Calculated properties

We ran r²SCAN+D4 on WTe2 (space group Pnma) and found that its mean atomic volume is 26.6 Å3/atom.
When the rubidium strontium platinum oxide Rb2SrPtO4 (space group P2/c, #13) is calculated with r2SCAN meta-GGA, the mean atomic volume is 16.3 Å3/atom.
When the strontium nickel tantalum oxide Sr3NiTa2O9 (space group P-3m1, #164) is calculated with r²SCAN+U, the mean atomic volume is 12.8 Å3/atom.
When the titanium manganese boride TiMn2B4 (space group Immm, #71) is calculated with r2SCAN meta-GGA, the mean atomic volume is 8.5 Å3/atom.